{"formula": "Al4Pt2Co", "sg": "R-3m", "xc": "r2SCAN+SOC", "remark": "doubtful: the average over energy may be far from the value at the Fermi level itself, and can even change the other way", "density of states within about 0.2 eV of the Fermi level [states/eV per atom]": 0.154}
{"formula": "2H delafossite CuYO2", "case": "Zn_{Cu} defect, 1 in 8", "xc": "DFT-HSE06", "lattice constant a [Å]": 3.521, "lattice constant c [Å]": 11.50, "mean distance from the doped site to its 2 nearest neighbours [Å]": 1.929, "change in volume per atom [%]": 0.709}
{"formula": "Mo2WNb", "sg": "P4/mmm", "case": "Mo_{Nb} (q = 0) defect, 32-atom cell, from the pure elements", "xc": "r2SCAN+SOC", "formation energy [eV]": 0.29}
{"formula": "Ga6NbTi", "sg": "P4/mmm", "case": "Ti_{Ga} (q = 0) defect (next to 8 Ga and 4 Ti), 32-atom cell", "xc": "TM", "density of states within about 0.4 eV of the Fermi level [states/eV per atom]": 0.323}